| crystal | functional | remark | static dielectric constant ε0 |
|---|---|---|---|
| amorphous Zn48Sn35Ga17 oxide | r²SCAN | a learned potential made the glass | 14.0 |
| non-crystalline silicon boron titanium oxide (B/(Si+B+Ti) = 0.29, Ti/(Si+B+Ti) = 0.18) | r²SCAN | a learned potential made the glass | 4.61 |